{"compound": "a parallel bilayer of InSe in AbbA AbbA stacking", "system": "at +4% biaxial strain, sites lettered from the bottom, anions in capitals", "method": "LDA", "remark": "not checked against measurements", "stacking energy relative to AbbA BccB [meV per unit cell]": 109.66, "perpendicular distance between facing atomic planes of neighbouring layers [Å]": 3.716}
{"compound": "bilayer of GaSe-type In2SSe (S-In-In-Se from the bottom) on InSe in AbbA CaaC stacking", "system": "sites lettered from the bottom, anions in capitals, strained to a common lattice", "method": "optB86b-vdW", "remark": "not checked against measurements; sensitive to the choice of valence shells", "stacking energy relative to AbbA BccB [meV per unit cell]": 1.92, "perpendicular distance between facing atomic planes of neighbouring layers [Å]": 2.969}